Simulation summary

* clean TiN(100) surface, tricarbonyl(2,3-dimethylbutadiene)ruthenium adsorbed on a full inhibitor layer of bis(dimethylamino)dimethylsilane (bound by SiMe2(NMe2)2 → SiC4H12N* + C2H6N*; 1.1 per nm²), less one molecule per cell,, surface cell area 1.78 nm²: optB88-vdW//r2SCAN+rVV10 (remark: not checked against measurements) molecular adsorption energy, E(surface + molecule) − E(surface) − E(molecule) -1.50 eV
* bare Cu(111) surface, tricarbonyl(2,3-dimethylbutadiene)ruthenium adsorbed on a full inhibitor layer of ethanol (bound by EtOH → C2H5O* + ½ H2; 4.7 per nm²), less one molecule per cell,, surface cell area 1.48 nm²: rev-vdW-DF2//r2SCAN+rVV10 (remark: not checked against measurements) molecular adsorption energy, E(surface + molecule) − E(surface) − E(molecule) -0.54 eV
* bare W(110) surface, trichloro(cyclopentadienyl)hafnium adsorbed, surface cell area 1.13 nm²: r2SCAN+rVV10 (remark: the adsorbed molecule has a nearly broken bond) molecular adsorption energy, E(surface + molecule) − E(surface) − E(molecule) -3.29 eV
* bare Ru(0001) surface, (benzene)(1,3-cyclohexadiene)ruthenium adsorbed on a full inhibitor layer of aniline (bound by aniline → C6H6N* + ½ H2; 1.9 per nm²), surface cell area 1.57 nm²: rev-vdW-DF2//r2SCAN+rVV10 (remark: not checked against measurements) molecular adsorption energy, E(surface + molecule) − E(surface) − E(molecule) -0.87 eV
* hydroxylated monoclinic ZrO<sub>2</sub>(-111) with 4.5 bridging OH nm⁻², bis(2,4-dimethylpentadienyl)ruthenium adsorbed, surface cell area 1.33 nm²: HSE06-D3(BJ)//r2SCAN+rVV10 (remark: not checked against measurements) molecular adsorption energy, E(surface + molecule) − E(surface) − E(molecule) -1.32 eV
* amorphous Si<sub>3</sub>N<sub>4</sub> surface with 4.3 NH<sub>2</sub> nm⁻² and 4.3 NH nm⁻², HfCl4 adsorbed on a full inhibitor layer of butyltrihydroxysilane (bound by Si(nBu)(OH)3 + NH2* → SiC4H11O3* + NH3; 3.4 per nm²), less one molecule per cell,, surface cell area 1.16 nm²: HSE06-D3(BJ)//r2SCAN+rVV10 (remark: not checked against measurements; one patch of a glass that a learned potential made; the reference layer relaxed to a lower form; the slab has a lower form) molecular adsorption energy, E(surface + molecule) − E(surface) − E(molecule) -1.89 eV
* amorphous HfO2 with 6.7 OH per nm², (cyclopentadienyl)tris(dimethylamido)hafnium adsorbed on a full inhibitor layer of 1,3-dimethylimidazol-2-ylidene (bound by IMe + H* → C5H9N2*; 0.8 per nm²), 1.19 nm² cell: ωB97M-V//r2SCAN+rVV10 (remark: not checked against measurements; it binds more strongly between the inhibitors; one patch of a glass that a learned potential made) molecular adsorption energy, E(surface + molecule) − E(surface) − E(molecule) -1.43 eV
* non-crystalline Al<sub>2</sub>O<sub>3</sub> with 7.2 surface OH groups per square nanometer, H2O adsorbed on a full inhibitor layer of butylphosphonic acid (bound by BuPO3H2 + OH* → PC4H10O3* + H2O; 5.4 per nm²), surface cell area 1.11 nm²: optB88-vdW//r2SCAN+rVV10 (remark: r2SCAN+rVV10 missed its lab check on layers' densities and losses; one patch of a glass that a learned potential made; the reference surface relaxed to a lower form; the slab has a lower form) molecular adsorption energy, E(surface + molecule) − E(surface) − E(molecule) -0.45 eV
* bare Mo(110) surface, MoCl5 adsorbed on a full inhibitor layer of acetone (bound by acetone → C3H5O* + ½ H2; 4.6 per nm²), less one molecule per cell,, surface cell area 1.54 nm²: optB88-vdW//r2SCAN+rVV10 (remark: not checked against measurements; the inhibitors move aside, over an unknown barrier) molecular adsorption energy, E(surface + molecule) − E(surface) − E(molecule) -4.42 eV
* α-cristobalite SiO2(101) with 4.9 NH2 per nm², HfCl4 adsorbed, 1.63 nm² cell: ωB97M-V//r2SCAN+rVV10 (remark: not checked against measurements; the slab has a lower form; the surface is metastable, as it has a lower form) molecular adsorption energy, E(surface + molecule) − E(surface) − E(molecule) -1.85 eV
* Si(100)-(2×1) with H-Si-Si-H surface dimers (one H per dimer atom), (tert-butyl)phosphine adsorbed, surface cell area 1.18 nm²: r2SCAN+rVV10 (remark: not checked against measurements) molecular adsorption energy, E(surface + molecule) − E(surface) − E(molecule) -0.33 eV
* bare Co(0001), WCl5 adsorbed, 0.84 nm² cell: rev-vdW-DF2//r2SCAN+rVV10 (remark: this method missed its lab check on desorption; its electronic state is in doubt) molecular adsorption energy, E(surface + molecule) − E(surface) − E(molecule) -3.77 eV